First-principles data

Q: What does DFT-HSE06 give for Sb at the Te position (SbTe) (site 5 of 7) in Pb5Sn3SeTe7 (R3m) (4.76% Sb doping)?
A: The computed widest DOS gap near the Fermi level EF is 0.678 eV and the computed highest occupied to lowest unoccupied eigenvalue gap is 0.000 eV.

Q: What does DD-RSH-CAM give for K2TaNbO6 (Cm)?
A: The computed widest DOS gap near the Fermi level EF is 4.571 eV and the computed highest occupied to lowest unoccupied eigenvalue gap is 4.571 eV.
When KTa0.5Nb0.5O3 (alloy) is measured, the band gap is 3.6 eV.

Q: What does DD-RSH-CAM give for Y2OS2 (P21/c)?
A: The computed widest DOS gap near the Fermi level EF is 4.150 eV and the computed highest occupied to lowest unoccupied eigenvalue gap is 4.150 eV.

Task: estimate the optB88-vdW result for HfZr2SnSe8 (P-3m1).
Answer: computed widest DOS gap near the Fermi level EF 0.331 eV and computed highest occupied to lowest unoccupied eigenvalue gap 0.331 eV